With r2SCAN+rVV10 shifted to the HSE06 gap, we obtain for barberiite (NH4BF4) a n (E ∥ a, λ = 589 nm) of 1.38, a refractive index along the b axis at 589 nm of 1.37 and an index of refraction along c at a wavelength of 589 nm of 1.38.
Calculations on the actinium copper thorium nitride AcCuTh2N4 [Cmcm] with r2SCAN shifted to the HSE06 gap yield a n (E ∥ a, λ = 589 nm) of 3.19, a refractive index along the b axis at 589 nm of 3.14 and an index of refraction along c at a wavelength of 589 nm of 2.99.
With r2SCAN+rVV10 shifted to the HSE06 gap, we obtain for the actinium copper chloride AcCuCl4 [I41/a] a refractive index perpendicular to the c axis at 589 nm of 1.92 and an index of refraction along c at a wavelength of 589 nm of 1.90.
With r2SCAN+rVV10 shifted to the HSE06 gap, we obtain for the lanthanum scandium selenide LaScSe3 [Pnma] a n (E ∥ a, λ = 589 nm) of 3.43, a refractive index along the b axis at 589 nm of 3.73 and an index of refraction along c at a wavelength of 589 nm of 3.54.
With r2SCAN shifted to the HSE06 gap, we obtain for the calcium platinum oxide CaPtO3 [P6322] a refractive index perpendicular to the c axis at 589 nm of 2.11 and an index of refraction along c at a wavelength of 589 nm of 2.42.
Calculations on TaOBrCl2 [C2/m] with r2SCAN+rVV10 shifted to the HSE06 gap yield a principal refractive index at 589 nm (axis inclined 19° to c) of 2.12, a refractive index along the b axis at 589 nm of 2.16 and a refractive index for 589 nm light polarised at an angle of 12° to the a-axis of 2.30.
With r2SCAN shifted to the HSE06 gap with spin–orbit coupling, we obtain for Na2TeI6 [R-3] a refractive index perpendicular to the c axis at 589 nm of 3.29 and an index of refraction along c at a wavelength of 589 nm of 3.41.
Calculations on the cesium cadmium zinc phosphide Cs2CdZnP2 [Ibam] with r2SCAN+rVV10 shifted to the HSE06 gap yield a n (E ∥ a, λ = 589 nm) of 3.43, a refractive index along the b axis at 589 nm of 2.95 and an index of refraction along c at a wavelength of 589 nm of 3.41.